Calculations on a (101)-oriented surface of BiO2Y2 [I4/mmm] (outermost layer a half layer of Bi, subsurface O) with DFT-r2SCAN yield an outward displacement of the outermost Bi atoms relative to the slab centre of -0.59 Å.
Calculations on a (100)-oriented surface of Ge2Pd [Fm-3m] (outermost layer a half layer of Pd, subsurface 2 Ge) with DFT-r2SCAN yield an outward displacement of the outermost Pd atoms relative to the slab centre of -1.15 Å.
Calculations on the (110) surface of CuInTe2 [I-42d] (ending in Te over CuIn) with r2SCAN+rVV10 yield an outward displacement of the outermost Te atoms relative to the slab centre of 0.01 Å.
Calculations on a (11-21)-oriented surface of C40 HfSn2 (outermost layer HfSn2, subsurface HfSn2 and HfSn2) with DFT-r2SCAN yield an outward displacement of the outermost Hf atoms relative to the slab centre of -0.32 Å.
With DFT-r2SCAN, we obtain for a (10-10)-oriented surface of Ag2In3La3Pd [P-62m] (outermost layer La, subsurface Ag) an outward displacement of the outermost La atoms relative to the slab centre of -0.21 Å.
With DFT-r2SCAN, we obtain for a (01-12)-oriented surface of AgBa3BiO6 [R-3c] (outermost layer a half layer of Bi, subsurface O) an outward displacement of the outermost Bi atoms relative to the slab centre of 0.08 Å.
Calculations on a (110)-oriented surface of C2H5CdN3O5S [P-1] (outermost layer H, subsurface H, H, H, O, O, CN and H) with r2SCAN+rVV10 yield an outward displacement of the outermost H atoms relative to the slab centre of -0.10 Å.
Calculations on the (20-1) surface of La3Co2Ga3 [C2/m] (ending in half a plane of La over LaGa) with DFT-r2SCAN yield an outward displacement of the outermost La atoms relative to the slab centre of -0.36 Å.
Calculations on a (100)-oriented surface of Cu2Ga5Sr [Immm] (outermost layer Cu2Ga5Sr, subsurface Cu2Ga5Sr) with DFT-r2SCAN yield an outward displacement of the outermost Sr atoms relative to the slab centre of 0.09 Å, an outward displacement of the outermost Ga atoms relative to the slab centre of 0.07 Å and an outward displacement of the outermost Cu atoms relative to the slab centre of -0.09 Å.
Calculations on a (100)-oriented surface of CuRbS3U [Cmcm] (outermost layer CuRbS3U, subsurface CuRbS3U) with DFT-r2SCAN yield an outward displacement of the outermost U atoms relative to the slab centre of -0.24 Å, an outward displacement of the outermost Rb atoms relative to the slab centre of 0.06 Å and an outward displacement of the outermost Cu atoms relative to the slab centre of -0.59 Å.
With DFT-r2SCAN, we obtain for a (10-10)-oriented surface of K3NaO8S2 [P-3m1] (outermost layer a half layer of KNa, subsurface 2 O) an outward displacement of the outermost Na atoms relative to the slab centre of -0.23 Å and an outward displacement of the outermost K atoms relative to the slab centre of -0.54 Å.
Calculations on a (116)-oriented surface of BaCu2Sb2 [I4/mmm] (outermost layer CuSb2, subsurface Ba3Cu4Sb2) with DFT-r2SCAN yield an outward displacement of the outermost Cu atoms relative to the slab centre of -0.49 Å and an outward displacement of the outermost Sb atoms relative to the slab centre of 0.07 Å.
Calculations on the (130) surface of BaLaAuTe2S [Cmcm] (ending in Au over S) with r2SCAN+rVV10 yield an outward displacement of the outermost Au atoms relative to the slab centre of -0.74 Å.
With DFT-r2SCAN, we obtain for a (001)-oriented surface of Na2O5Si2 [P21/c] (outermost layer Na, subsurface NaO) an outward displacement of the outermost Na atoms relative to the slab centre of -0.14 Å.
Calculations on a (100)-oriented surface of HfNTi [Cmmm] (outermost layer Ti, subsurface Hf2N2) with DFT-r2SCAN yield an outward displacement of the outermost Ti atoms relative to the slab centre of -0.14 Å.
With DFT-r2SCAN, we obtain for a (010)-oriented surface of Ca5P8 [C2/m] (outermost layer Ca, subsurface Ca and 2 P) an outward displacement of the outermost Ca atoms relative to the slab centre of -0.20 Å.
With DFT-r2SCAN, we obtain for a (10-10)-oriented surface of GaPtTi [P63/mmc] (outermost layer PtGa, subsurface 2 Ti) an outward displacement of the outermost Pt atoms relative to the slab centre of -0.08 Å and an outward displacement of the outermost Ga atoms relative to the slab centre of 0.05 Å.
With DFT-r2SCAN, we obtain for the (0001) surface of Ba4Al5 [P63/mmc] (ending in Ba over Al) an outward displacement of the outermost Ba atoms relative to the slab centre of -0.11 Å.
Calculations on a (010)-oriented surface of LaMn2O5 [Pbam] (outermost layer 2 O, subsurface La) with r2SCAN+U yield an outward displacement of the outermost O atoms relative to the slab centre of -0.11 Å.
Calculations on the (101) surface of orthorhombic YF3 [Pnma] (ending in F over F) with DFT-r2SCAN yield an outward displacement of the outermost F atoms relative to the slab centre of -0.11 Å.
With DFT-r2SCAN, we obtain for a (001)-oriented surface of MgO4Te [P2/c] (outermost layer O, subsurface O and MgTe) an outward displacement of the outermost O atoms relative to the slab centre of -0.01 Å.
Calculations on a (11-20)-oriented surface of Ca3CoIrO6 [R-3c] (outermost layer 2 Ca, subsurface 2 O) with DFT-r2SCAN yield an outward displacement of the outermost Ca atoms relative to the slab centre of -0.25 Å.
Calculations on a (010)-oriented surface of Ba2SiTe4 [P21/m] (outermost layer Te, subsurface Ba2SiTe2) with r2SCAN+rVV10 yield an outward displacement of the outermost Te atoms relative to the slab centre of -0.07 Å.
With DFT-r2SCAN, we obtain for the (110) surface of Zr2Cu [I4/mmm] (ending in Zr2Cu over Zr2Cu) an outward displacement of the outermost Cu atoms relative to the slab centre of -0.17 Å and an outward displacement of the outermost Zr atoms relative to the slab centre of -0.07 Å.